DFT results

We ran PBEsol on the (100) surface of CaInClBr2 (Cmcm) (8.5 Å film) and found that its surface energy γ is 0.3 J m⁻². We ran r2SCAN+SOC on Te substituting for Bi (site 2 of 2) in RbKSn2Bi2 (P3m1) (1 in 8) (remark: doubtful) and found that its substitution energy E$_{sub}$ is -0.2 eV. We ran HSE06 on a neutral La vacancy (site 1 of 2) in La3Cu4Zn7 (C2/m) (28-atom cell) and found that its mean density of states in a window of roughly ±0.4 eV centred on E$_{F}$ is 0.442 states/eV per atom. We ran PBEsol on a (1 0 1)-oriented surface of La$_{4}$YSn$_{3}$ (I4/mcm, tetragonal) (13.9 Å thick film) and found that its mean density of states in a window of roughly ±0.2 eV centred on E$_{F}$ is 1.171 states/eV per atom. We ran PBEsol on the (101) surface of K2OsO2Cl4 (I4/mmm) (16.3 Å film) and found that its computed lowest direct bandgap is 1.540 eV. We ran r2SCAN+rVV10 on an ultrathin sheet of Sn$_{2}$SSe (Pmc2$_{1}$, orthorhombic) (1 monolayer) and found that its energy of cleavage is 0.5 J m⁻². When LaC$_{8}$ (P6/mmm, hexagonal) is calculated with PBEsol, the mean density of states in a window of roughly ±0.2 eV centred on E$_{F}$ is 0.194 states/eV per atom. When an Au-for-Ag substitution (Au$_{Ag}$) (next to 10 Ag and 2 Ni) in NiAg$_{8}$ (I4/mmm, tetragonal) (1 in every 24 substituted) is calculated with r²SCAN, the mean density of states in a window of roughly ±0.4 eV centred on E$_{F}$ is 0.382 states/eV per atom.